PBEsol+D3(BJ) run on Li2CaCl2Br2 (Cmmm, #65) finished: electron effective mass m* = 0.75 m_e
DFT-PBEsol run on NaLiSe (P4/nmm, #129) finished: electron effective mass m* = 0.23 m_e
r2SCAN+SOC run on AgLu2AsSe2 (I-4m2, #119) finished: electron effective mass m* = 0.88 m_e
DFT-r2SCAN run on Be2Zn4Se4STe (P1, #1) finished: electron effective mass m* = 0.21 m_e
r2SCAN+D3(BJ) run on NaInH4 (Cmcm, #63) finished: electron effective mass m* = 0.60 m_e
DFT-r2SCAN run on GeHfO3 (R3m) finished: electron effective mass m* = 0.65 m_e
rMS-RPBEl run on BaPbTe2 (R-3m, #166) finished: electron effective mass m* = 0.23 m_e
DFT-r2SCAN run on KLiGa2S4 (I-4) finished: electron effective mass m* = 0.37 m_e
r2SCAN+D3(BJ) run on Li3NbSeTe3 (R3m, #160) finished: electron effective mass m* = 0.85 m_e
r2SCAN+D3(BJ)-ATM run on Bi2Ge2O7 (C2/m, #12) finished: electron effective mass m* = 0.49 m_e
OFR2 run on ordered SrSe0.25S0.75 (Pm-3m, #221) finished: electron effective mass m* = 0.41 m_e
TASK run on ordered In0.25Ga0.75Sb (R3m, #160) (remark: doubtful: the gap is so narrow that the bands may be inverted) finished: electron effective mass m* = 0.02 m_e